The Ti_Hf–N_i pair in monoclinic hafnium dioxide (charge +2, spin 1/2, about C1 symmetry, nucleus: O with 1 N at 1.35 Å, 1 Ti at 2.18 Å and 2 Hf at 2.30 to 2.43 Å, 1.35 Å from the atom with the most spin) was studied in DD-PBE0 on HSE06 geometries, where its ¹⁷O isotropic hyperfine coupling constant equals -15.4 MHz, its ¹⁷O dipolar hyperfine coupling T (A∥ = a_iso + 2T) equals -25.7 MHz, its oxygen-17 quadrupole coupling constant (QCC) equals -11.1 MHz and its Voronoi atomic spin population ρ equals 0.136 electrons.

Within r2SCAN on HSE06 geometries, the Mg_Al–H_i pair in θ-aluminium oxide (charge -1, spin 1/2, on the Al site with 6 O at a mean 1.93 Å, about C1 symmetry, nucleus: O with 3 Al at 1.78 to 1.87 Å, 2.25 Å from the atom with the most spin) (remark: this charge is never the stable one; in a test radical the isotropic part was over 25% off the all-electron value) is found to have a ¹⁷O isotropic hyperfine coupling constant of -43.6 MHz and a ¹⁷O dipolar hyperfine coupling T (A∥ = a_iso + 2T) of -6.91 MHz.

Within r2SCAN on HSE06 geometries, Tc_Zr in monoclinic zirconium oxide (P2_1/c, No. 14) (charge +2, spin 1/2, about C1 symmetry, nucleus: O with 1 Tc at 1.99 Å and 3 Zr at 2.24 to 2.44 Å, 1.99 Å from the atom with the most spin) (remark: in a test radical the isotropic part was over 25% off the all-electron value) is found to have a ¹⁷O isotropic hyperfine coupling constant of -6.52 MHz and a ¹⁷O dipolar hyperfine coupling T (A∥ = a_iso + 2T) of -9.94 MHz.

Within PBEsol on HSE06 geometries, the F_O–Li_Ga pair in β-gallia (charge +2, spin 3/2, on the Ga site with 4 O at a mean 1.84 Å and the O site with 4 Ga at a mean 2.01 Å, about Cs symmetry, nucleus: O with 3 Ga at 1.86 to 1.97 Å, 4.91 Å from the atom with the most spin, mean of 2 alike) (remark: the ground state is unsure) is found to have a ¹⁷O isotropic hyperfine coupling constant of -9.72 MHz, a ¹⁷O dipolar hyperfine coupling T (A∥ = a_iso + 2T) of -10.5 MHz, an oxygen-17 quadrupole coupling constant (QCC) of 2.33 MHz and a Voronoi atomic spin population ρ of 0.194 electrons.

Within hybrid DFT (HSE06), W_Hf in HZO (Pc, No. 7) (polar orthorhombic phase, Hf and Zr in alternate (001) planes, charge 0, spin 1, about C1 symmetry, nucleus: O with 1 W at 2.08 Å, 2 Zr at 2.14 to 2.26 Å and 1 Hf at 2.26 Å, 2.08 Å from the atom with the most spin) is found to have a ¹⁷O isotropic hyperfine coupling constant of 0.95 MHz, a ¹⁷O dipolar hyperfine coupling T (A∥ = a_iso + 2T) of 2.63 MHz, an oxygen-17 quadrupole coupling constant (QCC) of -2.64 MHz, an asymmetry parameter η of 0.39, a Voronoi atomic spin population ρ of 0.059 electrons and a spin-up minus spin-down p occupation in the atom's PAW sphere of 0.014 electrons.

Within r2SCAN on HSE06 geometries, Hf on Ge's site next to a vacancy of O in alpha-quartz GeO2 (P3121) (charge +1, spin 1/2, about C1 symmetry, nucleus: O with 2 Ge at 1.73 to 1.77 Å, 1.77 Å from the atom with the most spin) (remark: this charge is never the stable one; in a test radical the isotropic part was over 25% off the all-electron value) is found to have a ¹⁷O isotropic hyperfine coupling constant of -109 MHz and a ¹⁷O dipolar hyperfine coupling T (A∥ = a_iso + 2T) of -12.4 MHz.

The B_Mg–F_O pair in B1 magnesia (charge -1, spin 1/2, about Cs symmetry, nucleus: O with 5 Mg at 1.98 to 2.06 Å, 3.24 Å from the atom with the most spin) was studied in DD-PBE0 on HSE06 geometries, where its ¹⁷O isotropic hyperfine coupling constant equals -8.59 MHz, its ¹⁷O dipolar hyperfine coupling T (A∥ = a_iso + 2T) equals -1.36 MHz, its oxygen-17 quadrupole coupling constant (QCC) equals 1.53 MHz and its Voronoi atomic spin population ρ equals 0.013 electrons.